DFT results

HSE06 predicts that the Ta_Ru defect in Ca2Ru2O7 (I41/amd, no. 141) (1 in every 8 substituted) (remark: doubtful: the cells may differ in a second way, such as a distortion that only some of them made, so their differences needn't come from the stated change) has an electronic density of states near the Fermi level (within about 0.4 eV) of 0.316 states/eV per atom.

LDA gives the neutral C_i defect in YGa6Al (P4/mmm, no. 123) (64-atom cell, chemical potentials of the pure elements) (remark: doubtful: it includes the strain energy of another functional's geometry) a ΔEf of 1.7 eV.

PBEsol predicts that WMo3C4(100) (Pmn21, no. 31) (film 5.8 angstroms in thickness) has an electronic density of states near the Fermi level (within about 0.2 eV) of 0.564 states/eV per atom.

WC gives Ag4In4Se3S5 (P1, no. 1) an average electron effective mass of 0.07 m0.

HSE06 gives the neutral Si_Ge defect (3-fold site) in Pt3Pd3Ge2Si (P3, no. 143) (27-atom cell, chemical potentials of the pure elements) (remark: doubtful: it includes the strain energy of another functional's geometry) a ΔEf of -0.5 eV.

HSE06 predicts that the (11-20) surface of LaYSeS (R3m) (16.1 Å film) (remark: doubtful: it includes the strain energy of another functional's geometry) has a surface energy per unit area of 1.0 J m-2.

PBEsol gives BaSbAs(010) (P21/m, no. 11) (film 6.4 angstroms in thickness) (remark: doubtful) an electronic density of states near the Fermi level (within about 0.2 eV) of 0.640 states/eV per atom.

r2SCAN predicts that B substituting for C (next to 1 Si and 3 W) in NbWSi2C4 (P3m1) (1 in 16) has an electronic density of states near the Fermi level (within about 0.4 eV) of 0.335 states/eV per atom.

r²SCAN+SOC gives Zr3Au2In(101) (P4/mmm, no. 123) (film 12.0 angstroms in thickness) an electronic density of states near the Fermi level (within about 0.2 eV) of 0.954 states/eV per atom.

PBEsol gives ScRuCoP2 (I-4m2, no. 119) a C33 of 350.6 GPa, a C44 of 82.54 GPa, a ν_VRH of 0.286, a polycrystalline longitudinal sound velocity of 7.086 km s⁻¹, an isotropic aggregate VS of 3.881 km s⁻¹ and a Debye characteristic temperature from elastic data of 542.3 K.

HSE06 gives a (001)-oriented film of BaSnBi2 (ca. 9 Å thick, in the ordered crystal's own setting) a calculated electronic band gap of 0.0 eV.

r²SCAN+D3(BJ)-ATM predicts that a sheet of Mo2SSeTe2 (remark: doubtful) has an IP of 5.4 eV.

mBEEF predicts that HfPtGe(001) (Pnma, no. 62) (film 15.3 angstroms in thickness) has a calculated electronic band gap of 0.0 eV.

HSE03 predicts that the neutral Ce_Al defect in CeIrAlH2 (P63/mmc, no. 194) (periodic cell with 30 atoms) has an electronic density of states near the Fermi level (within about 0.4 eV) of 0.396 states/eV per atom, a spin polarization P close to the Fermi level of 8.45 % and a max. atomic spin moment ms of 0.936 Bohr magnetons.

r²SCAN+D3(BJ) predicts that Mo2V2S7Se (P3m1, no. 156) has an electronic density of states near the Fermi level (within about 0.4 eV) of 0.170 states/eV per atom, a spin polarization P close to the Fermi level of -39.50 % and a max. atomic spin moment ms of 1.073 Bohr magnetons.

HSE06 gives the (11-20) surface of YScCu2O4 (P-3m1) (8.4 Å film) an IP of 4.7 eV.

r²SCAN+D3(BJ) predicts that the neutral V_C defect in HgC4N2H4Br2 (C2/m, no. 12) (periodic cell with 26 atoms) has a maximum host-atom displacement of 1.147 Å.

HSE06 gives Sr2Ca6Ir(111) (Fm-3m, no. 225) (film 19.5 angstroms in thickness) (remark: doubtful: it includes the strain energy of another functional's geometry) a surface energy per unit area of 0.4 J m-2.

r2SCAN gives the (110) surface of HfZrBi (I4mm) (10.6 Å film) a WF of 3.8 eV.

GW (G₀W₀@r²SCAN) predicts that MgZn3Si4N8 (C2, no. 5) has a calculated electronic band gap of 4.7 eV.

r2SCAN gives the (110) surface of Sc3CoZn2 (P4/mmm) (6.8 Å film) (remark: doubtful) a WF of 3.9 eV.

WC predicts that the (100) surface of AgIn2AsSe2 (I-4m2) (4.3 Å film) (remark: doubtful: it includes the strain energy of another functional's geometry) has a surface energy per unit area of 0.4 J m-2.

WC gives InAs(001) (P42/mnm, no. 136) (film 6.5 angstroms in thickness) a CBM depth below vacuum of 4.7 eV. Experimentally, InAs (F-43m) has an electron affinity of 4.9 eV (300 K).

r²SCAN+rVV10 gives LuCoH3(100) (Cmcm, no. 63) (film 3.5 angstroms in thickness) a CBM depth below vacuum of 2.2 eV.

PBEsol predicts that Cs2CaZn2Se3S (Cm, no. 8) has a volume of 28 Å3/atom.

r2SCAN gives RuTlF6 (R-3m, no. 166) an E_f of -2.1 eV/atom.

r2SCAN gives the neutral Ru_V defect in VRu4Si3 (P4/mmm, no. 123) (periodic cell with 32 atoms) an average outward displacement of the defect's nearest neighbors of 0.020 Å and a maximum host-atom displacement of 0.022 Å.

MACE-MPA-0+D3(BJ) (machine-learned potential) gives MgHg3ZnTe5 (R3m, no. 160) a lowest optical phonon frequency at Γ (imaginary shown as negative) of 17.41 1/cm.

N12 gives BaSr3O3 (R3m, no. 160) an E_f of -2.0 eV/atom.

PBEsol gives Sb substituting for Se (site 3 of 4) in SnGeSe4 (P1) (1 in 24) a calculated HOMO-LUMO gap of 0.000 eV.

HSE06 predicts that the Ge_Al defect (next to 2 P and 2 Sb) in Ga4Al2P3Sb3 (Cm, no. 8) (1 in every 6 substituted) (remark: doubtful: it includes the strain energy of another functional's geometry) has a substitution energy E_sub of 1.8 eV.

mBEEF predicts that the neutral V_Rh defect in Ti4RhPd (P4/mmm, no. 123) (periodic cell with 54 atoms) has an electronic density of states near the Fermi level (within about 0.4 eV) of 0.691 states/eV per atom.